First-principles data

Task: estimate the DFT-PBE result for a sheet of ordered In₀.₅Ga₀.₅Te (remark: doubtful: it includes the strain energy of another functional's geometry).
Answer: energy of mixing from GaTe and InTe as such sheets 8.241 meV/atom